Computed values

We ran PBEsol on HSE06 geometries on a complex of a substitutional nitrogen impurity at the oxygen site and a substitutional titanium impurity at the indium site (NO–TiIn) in c-indium oxide (charge +1, spin 1/2, on the In site with 6 O at a mean 2.19 Å, about C1 symmetry, nucleus: In with 5 O at 2.18 to 2.21 Å and 1 N at 2.28 Å, 2.28 Å from the atom with the most spin) (remark: this charge is never the stable one; the isotropic part lacks core polarization) and found that its isotropic ¹¹⁵In hyperfine coupling a is -125 MHz and its axial ¹¹⁵In hyperfine coupling b (A∥ = a + 2b) is 1.84 MHz.
We ran PBEsol on r2SCAN geometries on substitutional potassium on an tungsten site in a-W<sub>2</sub>C (mean over sites) (remark: not checked against measurements; a learned potential made the glass) and found that its substitution energy (against bulk K and bulk W) is 4.00 eV.
When the band of the Si-O stretch of OH bonded to Si (mixed with the bend of OH bonded to Si; motion of the slab's own bonds; 5 modes per cell) at the reacting site before the step O-H* + HfCp(NMe2)3 → O-Hf(NMe2)3* + CpH on (101)-oriented alpha-cristobalite SiO<sub>2</sub> with 4.9 Q3 Si-OH surface sites per nm² (1.6 nm² cell) is calculated with rev-vdW-DF2 (remark: such values missed their lab check in r2SCAN+rVV10), the harmonic wavenumber (intensity-weighted mean) is 894 cm-1.
We ran PBEsol on Sr<sub>5</sub>Ti<sub>4</sub>O<sub>13</sub> in the Ruddlesden-Popper structure with 4 substitutional Ba on the Sr sublattice per 2-formula-unit cell (lowest arrangement found, stress-free, space group Fmm2, the ideal Ruddlesden-Popper cell's axes a ≤ b) (remark: the same calculation in PBEsol on the r2SCAN+rVV10 structure missed its lab check) and found that its optical permittivity along a is 5.86, its optical permittivity along b is 5.86 and its optical permittivity along c is 5.74.
When a lone Co adatom on 3% biaxially compressed Cu(110) is calculated with r2SCAN+rVV10, the distance to the nearest Cu atom (at its lowest site) is 2.37 Å, the height above the clean surface's outermost atom (at its lowest site) is 1.14 Å, the Bader charge (at its lowest site) is 0.16 e and the magnitude of its Hirshfeld spin moment (at its lowest site) is 2.08 μB.
When a complex of a substitutional sulfur impurity at the arsenic site and a missing gallium atom (SAs–VGa) in zinc-blende gallium arsenide (F-43m, no. 216) (charge -1, spin 1/2, about Cs symmetry, nucleus: As with 3 Ga at 2.43 to 2.47 Å, with the most spin, mean of 2 alike) is calculated with DD-PBE0 on HSE06 geometries (remark: the isotropic part lacks core polarization), the isotropic ⁷⁵As hyperfine coupling a is 324 MHz and the axial ⁷⁵As hyperfine coupling b (A∥ = a + 2b) is 75.6 MHz.
When Al(C2H5)2(acac) adsorbed on Al/Cu-terminated θ-CuAl2(101) (acac: acetylacetonate) is calculated with rev-vdW-DF2, the zero-point energy change on adsorption is -0.01 eV, the net Bader charge on the adsorbate is -1.39 e, the work function change on adsorption (one adsorbate per 1.88 nm²) is -0.21 eV and the highest harmonic wavenumber of the adsorbate is 3052 cm-1.
When an O vacancy with added 2 H near the interface of monoclinic HfO2(001) on amorphous SiO2 (5.9 Å into the monoclinic HfO2 from interface 1) is calculated with r2SCAN (remark: one site in one model; its depth differs with its charge; not checked against measurements), the binding energy (positive if bound) relative to 2 free H atoms (charge +2 before and after) is 6.18 eV, the binding energy (positive if bound) relative to 2 free H atoms (charge +1 before and after) is 4.67 eV, the binding energy (positive if bound) relative to 2 free H atoms (charge 0 before and after) is 5.72 eV, the binding energy (positive if bound) relative to 2 free H atoms (charge -1 before and after) is 5.72 eV, the binding energy (positive if bound) relative to 2 free H atoms (charge -2 before and after) is 6.02 eV and the binding energy (positive if bound) relative to 2 free H atoms (Fermi level at mid-gap of monoclinic HfO2) is 6.18 eV.
When the reaction Si-O + CH3OH → Si-OCH3 + H-O of one molecule with one Si-O bond in amorphous SiO<sub>2</sub> (OH/Si = 1/6, modeled as Si<sub>36</sub>O<sub>75</sub>H<sub>6</sub>) (at one 1.62 Å bond picked as typical, with the attacked Si bonded to 4 O, and the leaving O to 2 Si at an angle of 128° to the bond, with the molecule beside it, before it reacts) is calculated with r2SCAN+rVV10 (remark: the glass is a bond-switching model), the distance from the attacked Si to the leaving O is 1.62 Å, the distance from the attacked Si to the molecule's O is 2.85 Å, the distance from the molecule's O to the transferred H is 0.98 Å and the distance from the leaving O to the transferred H is 2.73 Å.
When the ligand redistribution BBr<sub>3</sub>(g) + SiCl(CH<sub>3</sub>)<sub>3</sub>(g) → BBr<sub>2</sub>Cl(g) + SiBr(CH<sub>3</sub>)<sub>3</sub>(g) is calculated with PW6B95-D3(BJ)//ωB97X-D3(BJ) (remark: not checked against measurements), the reaction enthalpy at 298 K is -7.4 kJ/mol.
When the reaction Si-F + H2S → Si-SH + HF of one molecule with one Si-F bond in fluorosilicate glass (SiOF) with 7% F (modelled as Si36F8O68) (at one 1.58 Å bond picked for a low transition state, with the attacked Si bonded to 1 F and 3 O, and the leaving F to 1 Si) is calculated with r2SCAN on r2SCAN+rVV10 geometries (remark: the same calculation in r2SCAN+rVV10 missed its lab check on reaction energies; the glass is a bond-switching model), the reaction energy (from the free gas and the empty glass, with the by-product removed to the gas, negative if favourable) is 0.99 eV.
We ran LAK on r2SCAN geometries on 4H-SiC (P63mc) at a substitutional Bi doping level of 3.8×10²⁰/cm³ (0.781% of C lattice sites) (periodic array of neutral dopants, site beside 4 Si (hexagonal), at the undoped r2SCAN lattice, site symmetry 3m, no spin-orbit coupling) (remark: not checked against measurements; another form is close in energy, and other methods may prefer it; its carriers are neither clearly free nor bound) and found that its theoretical mean energy of the minority-spin Bi p level in the gap (above the valence band edge) is 0.39 eV, its theoretical bottom of the minority-spin Bi p level in the gap (above the valence band edge) is 0.15 eV, its theoretical top of the minority-spin Bi p level in the gap (above the valence band edge) is 0.69 eV, its filling of the minority-spin Bi p level in the gap is 100 % and its share on Bi of the minority-spin Bi p level in the gap is 28 %.
When a freestanding (210)-oriented antipolar Pbca Hf<sub>0.5</sub>Zr<sub>0.5</sub>O<sub>2</sub> thin film with a thickness of 8 cation layers (indexed on a 10.0 × 5.2 × 5.1 Å cell, Hf and Zr in alternate planes, with 6 H2O taken up on each face per 73 Å² cell) is calculated with r2SCAN+rVV10 (remark: not checked against measurements; sensitive to the arrangement of H), the mean cation Bader charge in cation layer 7 (counted from the face with the higher vacuum level) is 2.68 e and the mean cation Bader charge in cation layer 8 (counted from the face with the higher vacuum level) is 2.68 e.
When an O atom (bonded to 3 Ga; 3.66 Å from the defect) at interstitial H (charge -1; as a hydroxyl; nearest metals Ga at 2.3 Å, Ga at 2.6 Å, Ga at 2.7 Å, Zn at 3.0 Å and Ga at 3.2 Å) in amorphous gallium zinc oxide with an atomic Ga:Zn ratio of 5:1 is calculated with LAK on r2SCAN geometries (remark: such values missed their lab check; a learned potential made the glass; metals trap two of the electrons; includes a lasting rearrangement of the glass), the quadrupole coupling C_Q of ¹⁷O is 5.02 MHz.
When N replacing O near the interface of an amorphous SiO<sub>2</sub> layer on amorphous InGaZnO<sub>4</sub> (3.0 Å into the amorphous InGaZnO4 from interface 1, at a site bonded to 1 Ga + 1 In + 2 Zn) is calculated with HSE06 (remark: one site in one model; the glass itself may hold the carrier; includes a wider rearrangement of the stack; not converged with the cell's size; an unsure charge correction; this method missed its lab check; includes rebonding), the mass-weighted displacement ΔQ between the charge states (+5/-1) is 49.0 amu^½ Å.
When *Ru(CH<sub>2</sub>CHCHCH<sub>2</sub>)(CO)<sub>3</sub> → *Ru(CH<sub>2</sub>CHCHCH)(CO)<sub>3</sub> + *H on Ru(0001) predosed with hydrogen to 10.1 atoms nm⁻² (1.59 nm² cell) is calculated with harmonic transition-state theory on RPBE//rev-vdW-DF2 (remark: the search may have missed a lower arrangement of the layer; may be too fast, as any rise to the separated fragments isn't counted), the log10 of the reaction probability per collision from the gas (300 °C, if the layer doesn't block it) is -4.0.
We ran HSE06 on r2SCAN geometries on an O atom (bonded to 3 In; 3.60 Å from the defect) at interstitial H (charge +1; as a hydroxyl; nearest metals Ga at 2.4 Å, In at 2.6 Å, In at 2.7 Å, In at 2.8 Å and In at 3.1 Å) in amorphous indium gallium oxide with an atomic In:Ga ratio of 3:1 (remark: such values missed their lab check; a learned potential made the glass; the sign means little, as η is near 1) and found that its quadrupole coupling C_Q of ¹⁷O is -5.06 MHz.
We ran r2SCAN on an O atom (bonded to 3 Ga; to 4 Ga without the defect; 1.59 Å from the defect) at an O vacancy (charge 0; the missing O was bonded to 1 In and 2 Ga; nearest metals Ga at 1.7 Å, In at 1.8 Å, Ga at 2.4 Å, Ga at 3.4 Å and Ga at 3.4 Å) in amorphous In-Ga oxide (In:Ga = 1:2) (remark: such values missed their lab check; a learned potential made the glass; it may ionize in a larger cell) and found that its quadrupole coupling C_Q of ¹⁷O is 5.57 MHz and its field-gradient asymmetry η is 0.15.
When an O atom (bonded to 3 In; to 4 In without the defect; 2.68 Å from the defect) at an O vacancy holding one H (charge -1; as H on metal; the missing O was bonded to 2 In and 2 Zn; nearest metals Zn at 1.7 Å, In at 2.2 Å, Zn at 2.3 Å, In at 2.6 Å and Zn at 3.7 Å) in amorphous In-Ga-Zn-O (In:Ga:Zn = 3:1:1) is calculated with r2SCAN (remark: not checked against measurements; a learned potential made the glass; it may ionize in a larger cell; metals trap two of the electrons, and in HSE06 such forms are almost never as stable as charge +1; without the cell's charged background, about 0.2 eV higher per unit of positive charge; with the core hole its sign may differ), the initial-state O 1s binding-energy shift (relative to its element's mean in the defect-free film) is -0.62 eV and the initial-state O 1s binding-energy shift (relative to the same atom without the defect) is -0.73 eV.
We ran r2SCAN with spin–orbit coupling on IrTa (Pmma, no. 51) (remark: not checked against measurements; the lattice has imaginary phonons at 295 K in one or more functionals) and found that its ballistic conductance per area (across the (111) plane) is 0.938 ×10¹⁵ S/m² and its ballistic conductance per area (mean over all planes) is 0.794 ×10¹⁵ S/m².
We ran r2SCAN on Cl-substituted ZnTe (F-43m, 1.56% Cl occupancy on the Te site, 2.8×10²⁰ cm⁻³) (periodic array of neutral dopants, at the undoped r2SCAN+rVV10 lattice, no spin-orbit coupling) (remark: not checked against measurements; the Fermi level is uncertain; the sampled k-points may miss some valleys) and found that its Fermi level above the conduction band edge is 0.653 eV.
When P21/c HfO<sub>2</sub> with Se substituting for 3.12% of the anions (stress-free, Hf32O62Se2 cell) is calculated with HSE06 (remark: not checked against measurements), the shortest edge of the pseudocubic cell is 5.160 Å, the middle edge of the pseudocubic cell is 5.248 Å and the longest edge of the pseudocubic cell is 5.268 Å.
We ran r2SCAN-D4/SMD//B3LYP-D4 with no outer waters on the aqueous conversion of [Hf(C6H5O)(OH)(H2O)6]²⁺ (dodecahedral, singlet, ligand bound by 1 phenolic O) to [Hf(C6H5O)(OH)(H2O)4]²⁺ (octahedral, singlet, ligand bound by 1 phenolic O) (balanced by liquid water; ligand, in any protonation state: phenolate) (remark: not checked against measurements) and found that its standard Gibbs energy change at 25 °C is 4.1 kJ/mol.
When Rh on Sn's site in rutile SnO2 (P42/mnm) (net spin 2 μB at charge +1 and 1 μB at charge 0) is calculated with r2SCAN + one-dimensional multiphonon theory with HSE06 coupling (remark: other routes probably dominate; depends on where the coupling is taken; such values missed their lab check badly, and real capture can be far faster), the direct multiphonon capture cross-section at 300 K (hole capture at charge 0) is 4.4e-20 cm².
When an F atom (bonded to S; 2.6 Å above the adsorbate-free surface's top heavy atom) of intact adsorbed SF4 on hydroxylated monoclinic HfO<sub>2</sub>(-111) surface (2.3 terminal OH/nm², 2.3 bridging OH/nm²) (coverage 0.76 per nm²) is calculated with r2SCAN+rVV10 (remark: partly dissociated, with a bond stretched by over 18%; at best metastable, as a reacted form is lower), the bond length F-S is 1.60 Å.
We ran r2SCAN+rVV10 on a wurtzite Al<sub>0.67</sub>Sc<sub>0.33</sub>N(0001) film sandwiched between Si-terminated CoSi<sub>2</sub>(111) electrodes under short-circuit conditions (8 cation planes thick, ordered alloy with zigzag chains of the rarer cation, fluorite-type CoSi2 strained to fit the film, abrupt single-domain model, polarized from bottom to top, with one N vacancy in the outermost layer at the top interface, one per 83 Å², neutral cell, planes counted from the interface that the polarization points away from) (remark: not checked against measurements; an electrode reconstructed) and found that its density of states at the Fermi level in cation plane 7 is 0.0087 per eV per cation and its density of states at the Fermi level in cation plane 8 is 0.061 per eV per cation.
When V_In + 2 H near the a-HfO<sub>2</sub>/a-In<sub>2</sub>O<sub>3</sub> interface (3.0 Å into the amorphous In2O3 from interface 1) is calculated with HISS (remark: one site in one model; a metastable level in HSE06; includes a wider rearrangement of the stack; the same calculation in HSE06 missed its lab check), the transition level above valence band of amorphous In2O3 (0/-1) is 1.39 eV.
When the reaction TaHCp2(NH)* → TaCp2(NH)* + H* on N-terminated ε-TaN(10-11) is calculated with RPBE//rev-vdW-DF2, the activation barrier from the adsorbed reactant is 0.10 eV.
We ran r2SCAN on Cd-doped InAlP<sub>2</sub> (P-4m2, 6.25% of Al sites substituted, 6.8×10²⁰ cm⁻³) (ordered alloy, periodic array of neutral dopants, at the undoped r2SCAN lattice, no spin-orbit coupling) (remark: the same calculation in HSE06 missed its lab check) and found that its optical effective mass (undoped host with as many holes in rigid bands) is 0.661 m_e and its unscreened plasma energy (undoped host with as many holes in rigid bands) is 1.19 eV.
When a substitutional lead impurity at the aluminum site (PbAl) in ordered Sc<sub>0.125</sub>Al<sub>0.875</sub>N (Cm, no. 8) (an ordered alloy, on the 2a site with 4 N neighbours at a mean 1.91 Å) is calculated with r2SCAN with HSE06 band edges (remark: spin-orbit coupling matters here, and is left out; the host's gap may be too narrow; this method missed its lab check), the transition level above valence band (+1/0) is 3.06 eV, the transition level below conduction band (+1/0) is 2.28 eV, the transition level above valence band (0/-1) is 3.42 eV and the transition level below conduction band (0/-1) is 1.93 eV.
When the band of the antisymmetric C-H stretch of CH3 bonded to N (2 modes per cell) at the reacting site after the step Ge-H* + SiMe3(NMe2) → Ge-NMe2* + SiHMe3 on dimerized Ge(100) slab (2×1 reconstruction, one terminal H per dimer atom) (1.3 nm² cell) is calculated with PBEsol (remark: not checked against measurements; the product may have lower forms), the infrared intensity (per cell, field normal to the surface) is 8.4 km/mol.
When AlH<sub>2</sub>(CH<sub>3</sub>)(ads) → AlH<sub>2</sub>(ads) + CH<sub>3</sub>(ads) on mixed-terminated (Al/Ru) RuAl(110) is calculated with rev-vdW-DF2 (remark: this method missed its lab check; a bond is so stretched that an adsorbate may be little more than its pieces; the barrier may be far too high, as the path may not begin at the reactant's lowest pose; no saddle, as the path falls straight to the products), the energy of the proposed path's top above the adsorbed reactant is 1.22 eV.